Computed values

With r²SCAN+rVV10, we obtain for an unsupported (101) nanosheet comprising 8 cationic layers of orthorhombic Pca21-Hf$_{0.5}$Zr$_{0.5}$O$_{2}$ (polar axis c, Hf and Zr in alternate planes, with 1 HF taken up on each face per 37 Å² cell) (remark: not checked against measurements; it may have no barrier to the lower form; only metastable) a mean bond length in cation plane 1 from the P+ surface of 2.080 Å, a mean bond length in cation plane 2 from the P+ surface of 2.118 Å, a mean bond length in cation plane 3 from the P+ surface of 2.132 Å, a mean bond length in cation plane 4 from the P+ surface of 2.124 Å, a mean bond length in cation plane 5 from the P+ surface of 2.124 Å and a mean bond length in cation plane 6 from the P+ surface of 2.130 Å.